First-principles data

ordered Pd3Zn0.5Hg0.5 in P-6m2, no. 187 was studied in DFT-PBE (remark: doubtful: it includes the strain energy of another functional's geometry), where its excess enthalpy over a mechanical mixture of P63/mmc Pd3Zn and P63/mmc Pd3Hg equals 16.98 meV per atom.